[HSE06@PBE] tetragonal Cd3SeTe2 (No. 119), (100) slab, 4.5 Å thick layer: CBM depth below vacuum = 3.31 eV
[DFT-LDA] Pt2CdZn (P4/mmm): average DOS within approximately ±0.2 eV of the Fermi level = 0.218 states/eV per atom, avg. Fermi velocity v_F = 10.97 10⁵ m/s
[DFT-LDA] rhombohedral GaBP2 (No. 160), neutral phosphorus vacancy defect (next to 3 B and 1 Ga), supercell of 28 atoms (remark: doubtful): total spin magnetic moment of the cell = 0.002 Bohr magnetons, maximum spin magnetic moment on a single atom = 0.000 Bohr magnetons
[AM05] HfZr3O8 (P-42m), Nb substituting for Zr (site 1 of 2), 1 in 6: total spin magnetic moment of the cell = 1 Bohr magnetons, maximum spin magnetic moment on a single atom = 0.727 Bohr magnetons
[PBE+D3] alpha-cristobalite SiO2 (No. 96) (remark: doubtful: it includes the strain energy of another functional's geometry): formation energy from the elements = -2.88 eV per atom [experiment: formation enthalpy = -909.5 kJ/mol (α-cristobalite, 298 K)]
[r2SCAN meta-GGA] Sr3CaPb12 (Im-3m) (remark: doubtful: the cell and its end members may not have kept one structure): energy of mixing ΔE_mix (reference states: SrPb3 and CaPb3, both in space group Pm-3m) = 0.035 meV per atom
[DFT (PBEsol)] CdHg3Zn2Te6 (P3m1), neutral Zn vacancy (site 2 of 2), 36-atom cell, from the pure elements: formation energy = 1.99 eV
[DFT (PBE)] GaAlPSb (P3m1), (11-20) surface, 8.3 Å film: valence band maximum below the vacuum level = 5.06 eV
[DFT (PBEsol)] trigonal TaNbC (No. 156), (11-20) slab, 4.7 Å thick layer: electron work function = 3.57 eV
[DFT (PBEsol)] tetragonal InSc2AlN4 (No. 115), neutral nitrogen vacancy defect (next to 2 In and 2 Sc), supercell of 32 atoms (remark: doubtful): theoretical largest E_g near the Fermi energy = 0.903 eV
[PBE+D3(BJ)] BiSbTe3, neutral bismuth antisite on the tellurium site (next to 2 Bi and 1 Sb) in a sheet, vs. pure elements, 20 atoms/cell (remark: doubtful: it includes the strain energy of another functional's geometry): formation energy = 1.12 eV
[MACE-MPA-0+D3(BJ) (machine-learned potential)] orthorhombic AlInN2 (No. 26): volume = 12.8 Å^3/atom